Simulation summary

| Crystal | Case | Functional | Remark | Result |
|---|---|---|---|---|
| Mn-doped Σ7 (0001) twist grain boundary in hcp Ru | areal solute density 1/1.33 nm⁻² | RPBE | the same calculation in r2SCAN missed its lab check | solute binding energy at the most stable site relative to a substitutional site in bulk Ru, negative if bound -0.20 eV |
| Ta impurity at the Ru(0001)/Ti(0001) CSL interface | one impurity atom per 1.01 nm², near-coincidence match of 16:13 surface cells, in-plane rotation 13.9°, misfit accommodated by straining the titanium 2.2% and 2.2% | RPBE | not checked against measurements; an idealized interface, with no sites tried inside the Ti | solute binding energy at the most stable site relative to a substitutional site in bulk Ru, negative if bound -0.22 eV |
| silicon segregated at the Ru(0001)∥N-terminated wz-AlN(000-1) coincidence interface | solute at the most compressed of the Ru sites, 0.76 nm² of interface per solute, matching 4:3 surface unit cells, rotated 30°, AlN at 0.5% and 0.5% strain | r²SCAN | not checked against measurements; an idealized interface, with no sites tried inside the AlN | segregation energy ΔE_seg from a bulk Ru substitutional site (negative if bound) 0.15 eV |
| Zn impurity at the coincidence-matched Ru(0001)/Ta(110) (bcc) heterointerface | substituting on the most compressed Ru site, one solute atom per 0.76 nm², matched at 6:5 surface cells, rotated by 19.5°, Ta strained by 0.2% and -1.8% | r²SCAN | not checked against measurements; an idealized interface, with no sites tried inside the Ta | segregation energy ΔE_seg from a bulk Ru substitutional site (negative if bound) -0.09 eV |
| magnesium at the coincidence interface joining Ru(0001) to β-Si3N4(0001) | A = 1.58 nm² per solute, coincidence lattice of 25:3 surface meshes, azimuthal rotation 30°, Si3N4 strained by 2.6% and 2.6% | GGA-PBEsol | not checked against measurements; an idealized interface, with no sites tried inside the Si3N4 | solute binding energy at the most stable site relative to a substitutional site in bulk Ru, negative if bound -2.08 eV |
| Cl at the coincidence interface of Ru(0001) with Al-terminated α-Al2O3(0001) | A = 0.76 nm² per solute, coincidence lattice of 3:1 surface meshes, azimuthal rotation 30°, Al2O3 strained by -1.6% and -1.6% | GGA-PBEsol | not checked against measurements; an idealized interface, with no sites tried inside the Al2O3; the cell's two interfaces act on each other across the thin layer; a lower structure may exist | solute binding energy at the most stable site relative to a substitutional site in bulk Ru, negative if bound -1.80 eV |
| Al at the coincidence interface of Ru(0001) with N-terminated TiN(111) | one solute atom per 1.01 nm², matched at 16:13 surface cells, rotated by 13.9°, TiN strained by 0.3% and 0.3% | RPBE | not checked against measurements; an idealized interface, with no sites tried inside the TiN | solute binding energy at the most stable site relative to a substitutional site in bulk Ru, negative if bound -0.83 eV |
| W at the Ru(0001)/Ta-terminated WC-type TaN(0001) coincidence interface | A = 1.01 nm² per solute, coincidence lattice of 16:13 surface meshes, azimuthal rotation 13.9°, TaN strained by 2.2% and 2.2% | RPBE | not checked against measurements; an idealized interface, with no sites tried inside the TaN | solute binding energy at the most stable site relative to a substitutional site in bulk Ru, negative if bound -0.12 eV |
| W at the coincidence interface of Ru(0001) with two sheets of graphene | 0.82 nm² per solute atom, 13:16 coincidence of surface unit cells, 13.9° in-plane rotation, strain in graphene of -1% and -1% | RPBE+D4 | not checked against measurements; an idealized interface, with no sites tried inside the graphene | solute binding energy at the most stable site relative to a substitutional site in bulk Ru, negative if bound -0.39 eV |
| Co at the Ru(0001)/O-terminated α-quartz SiO2(0001) coincidence interface | energetically preferred interstitial site, solute coverage of one atom per 0.82 nm², surface unit cells matched 13:4, relative rotation 13.9°, -0.9% and -0.9% strain on SiO2 | r²SCAN | not checked against measurements; an idealized interface, with no sites tried inside the SiO2 | segregation energy ΔE_seg from a bulk Ru substitutional site (negative if bound) -0.65 eV |